1. BiO3Rb3 [P213]: r2SCAN mean Bader charge (Rb) 0.82 e, mean Bader charge (Bi) 1.47 e, mean Bader charge (O) -1.31 e
2. Fe5Co [P4/mmm]: r2SCAN with spin–orbit coupling orbital moments (spins along c, Co) 0.060 μB, orbital moments (spins along a, Co) 0.061 μB
3. MgSn3Zr5 [P63/mcm]: r2SCAN states at the Fermi level per eV per atom of its element (Zr 4d) 1.17, states at the Fermi level per eV per atom of its element (Sn 5s) 0.016, states at the Fermi level per eV per atom of its element (Sn 5p) 0.15
4. CaLa2Sb2 [P4/mbm]: r2SCAN+rVV10 shear modulus 35.5 GPa, Young's modulus 87.4 GPa, Poisson ratio 0.23, density 5.79 g/cm³, hydrostatic bulk modulus 54.0 GPa, universal anisotropy index 0.06